DFT results

Formula  Symmetry  Case  Method  Quadrupolar coupling constant of ⁹¹Zr [MHz]  Integrated spin magnetization in the atom's Voronoi volume [electrons]
monoclinic zirconium dioxide  P2_1/c  N_O-Sc_Zr associate, charge +1, spin 1/2, on the O site with 3 Zr at a mean 2.09 Å, about C1 symmetry, nucleus: Zr with 7 O at 2.04 to 2.29 Å, 3.11 Å from the atom with the most spin  DD-PBE0 on HSE06 geometries  -36.1  0.012